## interstitial oxygen in a monoclinic HfO$_2$(010) stack between TiN(001) electrodes, enriched by 3.7 O per nm², 1.7 Å from the outermost electrode layer at interface 1, areal density 9.4×10¹³ cm⁻²
hybrid DFT (HSE06) results
remark: one site in one model; not checked against measurements
defect formation energy at the electrode Fermi level, referenced to O$_2$ molecules: -2.15 eV